Simulation summary

Within vdW-DF-C09, Zr4CoGa (P4/mcc) is found to have a density of electronic states g(E) within roughly 0.4 eV on either side of the Fermi level of 1.275 states/eV per atom. Within rMS-RPBEl, the point defect Mn_Cr in Ta2CrB2 (P4/mbm) (substituted fraction x = 1/6) is found to have a density of electronic states g(E) within roughly 0.4 eV on either side of the Fermi level of 0.275 states/eV per atom.